Computed values

Calculations on selenium-doped c-BN (F-43m) (Se on 3.12% of N sites, 2.7×10²¹ Se atoms per cm³) (non-SOC calculation, ordered array of neutral impurities, host at its undoped r2SCAN lattice constants) with HSE06 on r2SCAN geometries (remark: not checked against measurements) yield a number of free electrons per dopant atom of 1 and a computed host E_g without dopants of 5.785 eV.
With TASK on r2SCAN geometries, we obtain for MgZnO2:Nb (Pmc2₁, No. 26) with Nb substituting for 3.12% of the Zn (6.6×10²⁰ cm⁻³) (ordered alloy, neutral dopants in a periodic supercell, undoped r2SCAN lattice parameters, without SOC) (remark: not checked against measurements; one dopant per cell can't show mixed charge states) a number of free electrons per dopant atom of 1.
Calculations on InN (P63mc) with Se on 1.39% of the N sites (4.5×10²⁰ cm⁻³) (periodic array of neutral dopants, at the undoped r2SCAN lattice, no spin-orbit coupling) with LAK on r2SCAN geometries (remark: not checked against measurements) yield a number of free electrons per dopant atom of 1.
With LAK on r2SCAN+rVV10 geometries, we obtain for γ-InSe (R3m) with 2 at.% of the Se sublattice occupied by Cl (3.4×10^20 cm^-3) (layered bulk crystal, neutral dopants repeated periodically, site touching 3 In in the upper half of its layer along z, lattice constants of the undoped crystal (r2SCAN+rVV10), SOC excluded) (remark: not checked against measurements) a number of free electrons per dopant atom of 1.
Calculations on germanium-doped c-BN (F-43m) (Ge on 1.56% of B sites, 1.3×10²¹ Ge atoms per cm³) (non-SOC calculation, ordered array of neutral impurities, host at its undoped r2SCAN lattice constants) with HSE06 on r2SCAN geometries (remark: not checked against measurements) yield a number of free electrons per dopant atom of 1 and a computed host E_g without dopants of 5.786 eV.
With LAK on r2SCAN geometries, we obtain for cubic SrTiO3 (Pm-3m) with W on 3.7% of the Ti sites (6.2×10²⁰ cm⁻³) (periodic array of neutral dopants, at the undoped r2SCAN lattice, no spin-orbit coupling) (remark: not checked against measurements) a number of free electrons per dopant atom of 2.
With DFT (r2SCAN), we obtain for H-doped rutile GeO2 (P42/mnm) with 1.04% of the O sites substituted (7.5×10²⁰ cm⁻³) (non-SOC calculation, ordered array of neutral impurities, host at its undoped r2SCAN lattice constants) (remark: not checked against measurements) a number of free electrons per dopant atom of 1.
With DFT (r2SCAN), we obtain for Sn-doped BP (F-43m, 6.7×10²⁰ cm⁻³, 1.56% of B sites substituted) (non-SOC calculation, ordered array of neutral impurities, host at its undoped r2SCAN lattice constants) (remark: not checked against measurements) a number of free electrons per dopant atom of 1.
Calculations on Zn2SnO4 (P4122) with In at 1.5×10²¹ cm⁻³ on 6.25% of Zn sites (neutral dopants periodically arranged on sites of symmetry 2 with 6-fold oxygen coordination, undoped lattice constants from r2SCAN, SOC omitted) with LAK on r2SCAN geometries (remark: not checked against measurements; another form is close in energy, and other methods may prefer it) yield a number of free electrons per dopant atom of 1.
Calculations on Zn2SnO4 (P4122) with W at 6.25% of the Sn positions and a dopant density of 7.7×10^20 cm^-3 (non-SOC calculation, ordered array of neutral impurities, host at its undoped r2SCAN lattice constants) with TASK on r2SCAN geometries (remark: not checked against measurements; one dopant per cell can't show mixed charge states; dopant states pin the Fermi level, so the carrier count is an estimate) yield a number of free electrons per dopant atom of 0.41.
Calculations on diamond (space group Fd-3m) doped with 1.56 at.% substitutional arsenic on carbon sites (2.8×10²¹ atoms/cm³) (non-SOC calculation, ordered array of neutral impurities, host at its undoped r2SCAN lattice constants) with DFT (r2SCAN) (remark: not checked against measurements) yield a number of free electrons per dopant atom of 1.
Calculations on BAs:Si (F-43m, [Si] = 1.1×10²¹ cm⁻³, 3.12% of the B sublattice) (non-SOC calculation, ordered array of neutral impurities, host at its undoped r2SCAN lattice constants) with LAK on r2SCAN geometries (remark: not checked against measurements) yield a number of free electrons per dopant atom of 1.
With DFT (r2SCAN), we obtain for ZnO (space group P6_3mc) doped with 8.8×10²⁰ cm⁻³ of Ce replacing 2.08% of the Zn atoms (neutral-dopant supercell, cell held at the pristine r2SCAN lattice, mirror-only site symmetry, spin-orbit coupling omitted) (remark: not checked against measurements; another form is close in energy, and other methods may prefer it; the relaxation didn't fully converge; one dopant per cell can't show mixed charge states) a number of free electrons per dopant atom of 1.
With HSE06 on r2SCAN geometries, we obtain for Zr-substituted α-Ga2O3 (R-3c) ([Zr] = 2.6×10²¹ cm⁻³, 6.25% of Ga sites) (non-SOC calculation, ordered array of neutral impurities, host at its undoped r2SCAN lattice constants) (remark: not checked against measurements; one dopant per cell can't show mixed charge states) a number of free electrons per dopant atom of 1.
With DFT (r2SCAN), we obtain for I-substituted In2O3 (Ia-3, 1.04% of O atoms replaced, dopant density 4.8×10²⁰ cm⁻³) (non-SOC calculation, ordered array of neutral impurities, host at its undoped r2SCAN lattice constants) (remark: not checked against measurements) a number of free electrons per dopant atom of 1.
With LAK on r2SCAN geometries, we obtain for Zn2SnO4 (P4122) with F at 1.56% of the O positions and a dopant density of 7.7×10^20 cm^-3 (q = 0 dopants repeated periodically, site bonded to 3 Zn and 1 Sn, r2SCAN lattice constants of the undoped host, site point group 1, spin-orbit omitted) (remark: not checked against measurements; another form is close in energy, and other methods may prefer it) a number of free electrons per dopant atom of 1.
Calculations on Cl-doped CdTe (F-43m, 9.0×10²⁰ cm⁻³, 6.25% of Te sites substituted) (periodically arranged neutral impurities, cell dimensions from r2SCAN+rVV10 for the undoped crystal, no spin-orbit interaction) with TASK on r2SCAN geometries (remark: not checked against measurements) yield a number of free electrons per dopant atom of 1.
With HSE06 on r2SCAN geometries, we obtain for crystalline Si3Ge (P-4m2) with 3.8×10²⁰ cm⁻³ of As impurities at 1.04% Si-site occupancy (chemically ordered alloy, neutral supercell dopants, site coordinated by 2 Si + 2 Ge, host r2SCAN lattice constants, mm2 site symmetry, SOC neglected) (remark: not checked against measurements; another form is close in energy, and other methods may prefer it) a number of free electrons per dopant atom of 1.
Calculations on AlP (F-43m) with Si on 6.25% of the Al sites (1.5×10²¹ cm⁻³) (periodic array of neutral dopants, at the undoped r2SCAN lattice, no spin-orbit coupling) with TASK on r2SCAN geometries (remark: not checked against measurements) yield a number of free electrons per dopant atom of 1.
With DFT (r2SCAN), we obtain for P63mc GaN containing 1.2×10²¹ cm⁻³ of Zr_Ga substitutional defects (2.78% of Ga sites) (non-SOC calculation, ordered array of neutral impurities, host at its undoped r2SCAN lattice constants) (remark: not checked against measurements) a number of free electrons per dopant atom of 1.
With LAK on r2SCAN geometries, we obtain for ZnO (space group P6_3mc) doped with 5.9×10²⁰ cm⁻³ of La replacing 1.39% of the Zn atoms (non-SOC calculation, ordered array of neutral impurities, host at its undoped r2SCAN lattice constants) (remark: not checked against measurements) a number of free electrons per dopant atom of 1.
With DFT (r2SCAN), we obtain for GaN (P63mc) with Hf on 6.25% of the Ga sites (2.7×10²¹ cm⁻³) (periodic array of neutral dopants, at the undoped r2SCAN lattice, no spin-orbit coupling) (remark: not checked against measurements) a number of free electrons per dopant atom of 1.